DFT results

Task: estimate the HSE06 hybrid DFT result for Ge on Ga's site next to a vacancy of N in wurtzite GaN (space group P63mc) (charge +1, spin 1/2, about C3v symmetry, nucleus: Ga with 4 N at 1.94 to 1.97 Å, 3.23 Å from the atom with the most spin, mean of 3 alike) (remark: the isotropic part lacks core polarization).
Answer: principal ⁶⁹Ga hyperfine value (smallest in size) 30.0 MHz, principal ⁶⁹Ga hyperfine value (middle in size) 30.3 MHz and principal ⁶⁹Ga hyperfine value (largest in size) 41.2 MHz

Task: estimate the rev-vdW-DF2 result for H₂O₂* dissociation to OOH* and H* on the Mo(110) surface at a Cp precoverage of 2.3 nm⁻² (simulation cell of 1.75 nm² in the surface plane) (remark: this method missed its lab check on clean surfaces' barriers; only an estimate, as no saddle converged; a reactant or product has no intact minimum).
Answer: energy of the transition state relative to the gas-phase reactant -1.53 eV

Q: What does HSE06-D3(BJ) on r2SCAN+rVV10 geometries give for an antiparallel PbCl₂ bilayer built from CdI₂-type layers, AbC AcB stacked (registry given bottom first, anions in caps) (remark: not checked against measurements)?
A: The electrostatic potential step (vacuum above minus below) is -100.5 mV.

Q: What does r2SCAN+rVV10 give for cation-codoped polar orthorhombic HfO₂ containing Y (6.25% of cation sites) and V (6.25% of cation sites) (at zero stress, single quasirandom Hf₂₈Y₂V₂O₆₄ supercell without domain walls, tensor axes: 1 long axis, 3 along P (P = 0 in fluorite)) (remark: not checked against measurements)?
A: The piezoelectric constant e31 is -3.17 C/m², the piezoelectric constant e32 is -2.23 C/m², the piezoelectric constant e15 is 0.39 C/m² and the piezoelectric constant e24 is 0.80 C/m².

Task: estimate the r2SCAN meta-GGA result for an O atom occupying a Se lattice site adjacent to the H interstitial in 2H-WSe₂ (2H polytype, at the measured lattice, charge +1, C3v symmetry, local vibrational mode: the 2nd highest of 4, a bend or wag of H across its bond to O, 2-fold degenerate).
Answer: isotope shift of the harmonic wavenumber (D in place of the defect's H) -191.2 cm-1, harmonic H/D wavenumber ratio (D in place of the defect's H) 1.315 and isotope shift of the harmonic wavenumber (¹⁸O in place of ¹⁶O at the defect's O) -5.1 cm-1

Q: What does r2SCAN+rVV10//rev-vdW-DF2 give for NH adsorbed on the η2-phase CuAl (001) surface, Al/Cu-terminated, in the b < c < a cell setting (simulation cell of 1.23 nm² in the surface plane) (remark: not checked against measurements)?
A: The mean formation energy per adsorbate (0.8 per nm², against NH3(g) and H2(g)) is -0.33 eV.

Task: estimate the HISS result for C substituting for O, with H added, near the a-SiO₂/a-InGaZnO₄ interface (depth in a-InGaZnO₄ = 6.7 Å, relative to interface 2) (remark: one site in one model; includes a wider rearrangement of the stack; an unsure charge correction; its depth differs with its charge; the passivant doesn't stay bonded at the defect; a nearby site is lower; a lower state of another sort isn't counted; not checked against measurements).
Answer: passivation reaction energy (negative if exothermic) exchanging atoms with H2 molecules (Fermi level at mid-gap of amorphous InGaZnO4) -1.72 eV

Q: What does LAK on r2SCAN geometries give for an O atom (bonded to 1 Ga and 2 Zn; 2.85 Å from the defect) at an O vacancy holding two H (charge +2; as one H on metal and a hydroxyl; the missing O was bonded to 2 Ga and 1 Zn; nearest metals Ga at 1.7 Å, Ga at 1.9 Å, Zn at 2.3 Å, Zn at 2.7 Å and Ga at 3.4 Å) in amorphous Ga-Zn oxide (Ga:Zn = 1:1) (remark: such values missed their lab check; a learned potential made the glass)?
A: The quadrupole coupling C_Q of ¹⁷O is -3.87 MHz.

Q: What does r2SCAN meta-GGA give for NbN (space group #225) (uniaxial strain εzz, z ⊥ (110), εxx = εyy = εxy = 0) (remark: in r2SCAN the structure is unstable, or nearly so, even before it's strained)?
A: The in-plane normal stress (along [001], at the highest stress, positive in tension) is 47.2 GPa, the in-plane normal stress (perpendicular to [001] in the plane, at the highest stress, positive in tension) is 29.0 GPa, the shortest Nb-N distance (among the unstrained crystal's neighbours, at the highest stress) is 2.21 Å and the longest Nb-N distance (among the unstrained crystal's neighbours, at the highest stress) is 2.67 Å.

Task: estimate the harmonic transition-state theory on rev-vdW-DF2 result for HCOOH* dissociation to COOH* and H* on the Rh(211) surface at a Cp precoverage of 1.7 nm⁻² (simulation cell of 1.78 nm² in the surface plane) (remark: this method missed its lab check on clean surfaces' barriers; the barrier may be too high, as the path starts above the reactants' lowest state; the layer rearranges into a higher form than its reference, and a lower one may exist; the search may have missed a lower arrangement of the layer; any barrier to entering the layer is left out; the saddle is mainly another motion than the bond's breaking).
Answer: log10 of the reaction probability per collision from the gas (300 °C, if the layer doesn't block it) -0.1

Q: What does r2SCAN ΔSCF give for a Ti atom (bonded to 1 H at 1.77 Å and 6 N at 2.11 to 2.17 Å; bonded to the added H; 2.1 Å into the electrode from the electrode's outer plane) at interstitial H (3.2 Å into the electrode from the electrode's outer plane) in a stack of TiN(001)/amorphous HfO₂/TiN(001) (remark: atoms' shifts narrowly missed their lab check; one small model of the interface; the stack has a lower, rebuilt form)?
A: The core-level Ti 2p binding-energy shift (relative to the same atom without the defect) is -0.05 eV.

Q: What does HSE06 on r2SCAN geometries give for a Zn atom (neighbours O at 1.93, 1.95, 1.97 and 2.07 Å; nearest metal Zn at 2.71 Å; 3.67 Å from the defect) at an O vacancy holding one H (charge 0; as H on metal; the missing O was bonded to 4 Zn; nearest metals Zn at 1.8 Å, Zn at 1.9 Å, Zn at 2.1 Å, Zn at 2.4 Å and Zn at 3.6 Å) in amorphous Ga-Zn oxide (Ga:Zn = 1:5) (remark: not checked against measurements; a learned potential made the glass; the isotropic part lacks core polarization; this form is never the stable one in HSE06)?
A: The isotropic ⁶⁷Zn hyperfine coupling is 12.0 MHz, the principal ⁶⁷Zn hyperfine value (smallest in size) is 11.6 MHz, the principal ⁶⁷Zn hyperfine value (middle in size) is 11.7 MHz and the principal ⁶⁷Zn hyperfine value (largest in size) is 12.6 MHz.

Task: estimate the LAK on r2SCAN geometries result for an O atom (bonded to 2 In and 1 Ga at 1.85 to 2.21 Å) in amorphous In-Ga oxide (In:Ga = 1:5) (defect-free, quenched sample 5) (remark: such values missed their lab check; a learned potential made the glass).
Answer: quadrupole coupling C_Q of ¹⁷O 5.38 MHz

Q: What does HSE06 on r2SCAN geometries give for AlN:Te (P63mc, [Te] = 1.3×10²¹ cm⁻³, 2.78% of N sites) (neutral dopant superlattice, lattice fixed at the undoped r2SCAN value, Cs site, without SOC) (remark: not checked against measurements)?
A: The shift of the conduction band edge on doping (aligned at the host's cores) is -0.067 eV, the spectral weight kept by the conduction band edge is 66 %, the share of the conduction band edge on Te is 0.9 % and the spin splitting of the conduction band edge (minority minus majority) is -0.112 eV.

Task: estimate the HSE06 hybrid DFT result for a N atom occupying a C lattice site adjacent to an O atom occupying a C lattice site in 4H-SiC (h and k C sites, moment 1 μB for q = 0 and 0 μB for q = -1, metastable structure for q = 0) (remark: one charge is never the lowest (negative U); it has rearranged away from the named sites; one vibration describes it poorly; such values missed their lab check).
Answer: Huang Rhys factor (charge 0, from the geometry of charge -1) 16, effective phonon energy (charge 0, along the 0/-1 configuration coordinate) 41 meV, effective phonon energy (charge -1, along the 0/-1 configuration coordinate) 35 meV and emission width at 0 K (hole capture at charge -1) 0.32 eV

Q: What does ωB97X-D3(BJ) give for the gas-phase reaction SiH₂ClOH + H₂O → SiH₂(OH)₂ + HCl?
A: The Si-O distance (new bond in the first product) is 1.65 Å, the Si-O Mayer bond order (new bond in the first product) is 1.20, the Hirshfeld charge on the Si in the first product is 0.46 e, the H-Cl distance (new bond in the second product) is 1.28 Å and the H-Cl Mayer bond order (new bond in the second product) is 0.99.